Simulation summary

With transition-state theory on optB88-vdW//r2SCAN+rVV10, we obtain for the reaction O-H* + MoO2Br2 → O-MoO2Br* + HBr on native copper oxide modeled as Cu2O(100) with 5.6 bridging OH nm⁻² (A = 1.43 nm², P = 10 Pa) (remark: not checked against measurements) a Arrhenius activation energy of desorption of the gaseous product (250 °C) of 0.38 eV and a log10 of the rate constant of desorption of the gaseous product in s⁻¹ (250 °C) of 11.3.
With r2SCAN+rVV10, we obtain for the reaction Al-N + NH3 → Al-NH2 + H-N of one molecule with one Al-N bond in amorphous AlN (at one 1.84 Å bond picked as typical, with the attacked Al bonded to 4 N, and the leaving N to 4 Al at angles of 85°, 126° and 129° to the bond, in the product) (remark: a learned potential made the glass; other bonds change too; the attacked bond doesn't fully break) a Bader charge of the attacked Al of 2.44 e, a Bader charge of the leaving N of -2.05 e, a Bader charge of the molecule's N of -1.59 e and a Bader charge of the transferred H of 0.37 e.
Calculations on the gas-phase reaction GeCl2(PMe3) → GeCl2 + PMe3 with a collision-limit estimate on ωB97M-V//PBE0-D3(BJ) (remark: not checked against measurements) yield a log10 of an upper bound on the high-pressure rate constant in s⁻¹ (200 °C) of 6.7, a log10 of an upper bound on the high-pressure rate constant in s⁻¹ (300 °C) of 8.7 and a log10 of an upper bound on the high-pressure rate constant in s⁻¹ (400 °C) of 10.1.
Calculations on an O atom (bonded to 2 In, 1 Ga and 1 Zn; 2.82 Å from the defect) at interstitial H (charge +1; as a hydroxyl; nearest metals Ga at 2.4 Å, Zn at 2.6 Å, In at 2.6 Å, Ga at 3.1 Å and Ga at 3.5 Å) in amorphous InGaZnO_x (In/Ga/Zn molar ratio 1/1/4) with DFT (r2SCAN) (remark: such values missed their lab check; a learned potential made the glass) yield a quadrupole coupling C_Q of ¹⁷O of 3.37 MHz and a field-gradient asymmetry η of 0.75.
With r2SCAN-D4//ωB97X-D3(BJ), we obtain for the gas-phase dissociative electron attachment e⁻ + SiH2FI → SiH2I⁻ + F (remark: not checked against measurements) a thermochemical threshold energy at 0 K of 4.23 eV.
Calculations on a tungsten dopant on an aluminum site in B3 aluminium arsenide (q = +1, S = 2/2, without phonon–carrier scattering, n_def = 1×10²⁰ cm⁻³) with PBEsol (partly with r2SCAN force constants) + T-matrix and Boltzmann transport (remark: the same calculation in r2SCAN missed its lab check on dopants that give free carriers; the defect's scattering is probably a little low; leaves out scattering by the defect's spin or reorientation) yield a lattice thermal conductivity at 300 K (with only the defect's force-constant change) of 48.0 W/(m K).
With DFT (r2SCAN), we obtain for a Zn atom (bonded to 4 O; 3.06 Å from the defect) at interstitial H (charge -1; as H on metal; nearest metals Zn at 1.6 Å, Zn at 2.6 Å, Ga at 2.7 Å, Zn at 3.1 Å and In at 3.1 Å) in low-density amorphous InGaZnO4 (5.24 g/cm³) (remark: not checked against measurements; a learned potential made the glass; usually not the lowest form at this charge; without the cell's charged background, about 0.2 eV higher per unit of positive charge; with the core hole its sign may differ) an initial-state Zn 1s binding-energy shift (relative to its element's mean in the defect-free film) of -0.32 eV and an initial-state Zn 1s binding-energy shift (relative to the same atom without the defect) of -0.02 eV.
Calculations on tungsten diffusion by exchange with a vacancy in Ti2N (dititanium nitride) (space group P4_2/mnm, #136) (replacing titanium, with a titanium-site vacancy as its partner) with optB86b-vdW on r2SCAN geometries (remark: not checked against measurements) yield a solute-vacancy binding energy (positive if they attract) of 0.28 eV.
Calculations on CsCl-type IrSc (r2SCAN-relaxed structure) with r2SCAN + SOC yield a ballistic conductance per area (across the (001) plane) of 0.180 ×10¹⁵ S/m², a ballistic conductance per area (across the (110) plane) of 0.196 ×10¹⁵ S/m² and a ballistic conductance per area (across the (111) plane) of 0.199 ×10¹⁵ S/m².
With DFT (r2SCAN), we obtain for the Σ13 [001](510) symmetric tilt boundary in CsCl-type IrAl a radius of the largest interstitial hole, to the nearest nucleus of 2.28 Å.
With LAK + Landauer transport, we obtain for the Σ27 (115)[1-10] symmetric tilt grain boundary in rock-salt TiC (remark: the same calculation in r2SCAN missed its lab check on pure metals' clean boundaries) a specific resistance of 19.0 fΩ m², a mean electron reflection probability of 85.8 % and a Landauer conductance per area of 0.04527 ×10¹⁵ S/m².
Calculations on Mo-doped m-HfO2 (space group P21/c), 12.5% Mo and 6.25% charge-compensating vacancies on the cation sites (zero external stress, random alloy modelled by one Hf26Mo4O64 SQS) with HSE06 on r2SCAN+rVV10 geometries (remark: not checked against measurements) yield a highest filled level relative to the polar Pca21 phase's (aligned at the anions) of 0.05 eV and a lowest empty level relative to the polar Pca21 phase's (aligned at the anions) of -0.53 eV.
With HSE06 on r2SCAN geometries, we obtain for the I3 (T2) stacking fault on (0001) in GaAs (gallium monoarsenide) (space group P6_3mc, #186) a step in an electron's potential energy across the fault (going towards the cation face) of -0.004 eV.
Calculations on HBr adsorbed on the Al/Sc-terminated Al3Sc(111) surface with optB88-vdW//rev-vdW-DF2 (remark: the same calculation in rev-vdW-DF2 missed its lab check on binding energies; some starts fell apart, so it may be short-lived) yield a harmonic free energy of adsorption at 10 Pa (200 °C) of 0.57 eV, a harmonic free energy of adsorption at 10 Pa (300 °C) of 0.77 eV and a harmonic free energy of adsorption at 10 Pa (400 °C) of 0.97 eV.
Calculations on the gas-phase reaction BEt3 → BHEt2 + C2H4 with transition-state theory on ωB97M(2)//ωB97M-V (remark: not checked against measurements) yield a log10 of the high-pressure rate constant in s⁻¹ (200 °C) of -3.7, a log10 of the high-pressure rate constant in s⁻¹ (300 °C) of -0.8 and a log10 of the high-pressure rate constant in s⁻¹ (400 °C) of 1.2.
With r2SCAN+rVV10, we obtain for wurtzite AlN with Y on 8.33% of the cation sites ((0001) film at -3% biaxial strain, one quasi-random Al44Y4N48 cell) (remark: not checked against measurements) a lattice constant a of 3.071 Å and a lattice constant c of 5.123 Å.